We ran WC on a (110)-oriented surface of tetragonal Co1 Ru1 Si2 [P4/mmm] (t_film = 8.2 Å) and found that its average DOS within approximately ±0.2 eV of the Fermi level is 0.423 states/eV per atom.
We ran PW91 on monoclinic ordered TiSi0.5Ge1.5 [C2] and found that its average DOS within approximately ±0.2 eV of the Fermi level is 0.370 states/eV per atom.
When a (100)-oriented surface of C54 titanium digermanide (t_film = 3.7 Å) is calculated with MS2, the average DOS within approximately ±0.2 eV of the Fermi level is 0.568 states/eV per atom.
When a (110)-oriented surface of L10 NiZn (t_film = 7.7 Å) is calculated with GGA-PBE, the average DOS within approximately ±0.2 eV of the Fermi level is 0.521 states/eV per atom.
When hexagonal Mo1 Ru3 [P63/mmc] is calculated with GGA-PBEsol, the average DOS within approximately ±0.2 eV of the Fermi level is 0.929 states/eV per atom.
We ran LDA on β-brass (CuZn) [Pm-3m] and found that its average DOS within approximately ±0.2 eV of the Fermi level is 0.243 states/eV per atom and its ⟨vF⟩ is 13.60 10⁵ m/s.
When the (110) surface of HfIrSi2 [Pmn21] (9.9 Å film) is calculated with GGA-PBEsol, the average DOS within approximately ±0.2 eV of the Fermi level is 0.439 states/eV per atom.
We ran r2SCAN+SOC on the (10-10) surface of PtBi2 [P31m] (17.3 Å film) and found that its average DOS within approximately ±0.2 eV of the Fermi level is 0.493 states/eV per atom.
When CuPt [P4/mmm] is calculated with GGA-PBE (remark: doubtful), the average DOS within approximately ±0.2 eV of the Fermi level is 0.895 states/eV per atom.
When trigonal Al2 In1 P3 [P3m1] is calculated with GGA-PBEsol, the average DOS within approximately ±0.2 eV of the Fermi level is 0.371 states/eV per atom.
We ran GGA-PBEsol on a (10-10)-oriented surface of hexagonal zirconium nitride [P63/mmc] (t_film = 8.2 Å) and found that its average DOS within approximately ±0.2 eV of the Fermi level is 0.379 states/eV per atom.
When a (110)-oriented surface of cubic Nb1 Ni1 Si1 [F-43m] (t_film = 3.9 Å) is calculated with LDA, the average DOS within approximately ±0.2 eV of the Fermi level is 1.287 states/eV per atom.
We ran GGA-PBEsol on a (110) slab of iron platinum (thickness of about 8 Å, with substitution of the outermost Fe by Co) and found that its average DOS within approximately ±0.2 eV of the Fermi level is 1.096 states/eV per atom, its spin polarization near EF is -52.85 % and its maximum local spin moment is 2.984 μ_B.
When a (010)-oriented surface of orthorhombic ordered NiGe0.5Si0.5 [Pmc21] (t_film = 11.5 Å) is calculated with GGA-PBE, the average DOS within approximately ±0.2 eV of the Fermi level is 0.502 states/eV per atom.
When a (11-20)-oriented surface of hexagonal Mg1 N2 Re1 [P63/mmc] (t_film = 5.8 Å) is calculated with GGA-PBEsol, the average DOS within approximately ±0.2 eV of the Fermi level is 0.512 states/eV per atom.
We ran GGA-PBE on a (001)-oriented surface of α-iron (t_film = 12.5 Å) and found that its average DOS within approximately ±0.2 eV of the Fermi level is 1.111 states/eV per atom, its spin polarization near EF is 0.96 % and its maximum local spin moment is 3.069 μ_B.
When a (100)-oriented surface of tetragonal Pt3 W1 [I4/mmm] (t_film = 5.9 Å) is calculated with GGA-PBEsol, the average DOS within approximately ±0.2 eV of the Fermi level is 1.010 states/eV per atom.
We ran PW91 on orthorhombic Nb1 W1 [Cmmm] and found that its average DOS within approximately ±0.2 eV of the Fermi level is 0.578 states/eV per atom and its ⟨vF⟩ is 7.936 10⁵ m/s.
We ran LDA on a (101)-oriented surface of tetragonal Ce1 Fe2 Si2 [I4/mmm] (t_film = 7.3 Å) (remark: doubtful) and found that its average DOS within approximately ±0.2 eV of the Fermi level is 1.122 states/eV per atom.
When trigonal ordered Ta0.5Nb0.5C [P-3m1] is calculated with LDA, the average DOS within approximately ±0.2 eV of the Fermi level is 0.449 states/eV per atom and the ⟨vF⟩ is 4.317 10⁵ m/s.
When the (001) surface of rutile VO2 [P42/mnm] (7.0 Å film) is calculated with WC, the average DOS within approximately ±0.2 eV of the Fermi level is 0.495 states/eV per atom, the spin polarization near EF is 79.63 % and the maximum local spin moment is 0.822 μ_B.
When a (110)-oriented surface of cubic titanium monosilicide [Fm-3m] (t_film = 10.7 Å) is calculated with GGA-PBEsol, the average DOS within approximately ±0.2 eV of the Fermi level is 0.771 states/eV per atom.
When the (001) surface of Sr2CuO3 [Immm] (6.3 Å film) is calculated with PBEsol+D3(BJ) (remark: doubtful), the average DOS within approximately ±0.2 eV of the Fermi level is 0.110 states/eV per atom.
When WMo2 [Fmmm] is calculated with WC, the average DOS within approximately ±0.2 eV of the Fermi level is 0.587 states/eV per atom and the ⟨vF⟩ is 7.261 10⁵ m/s.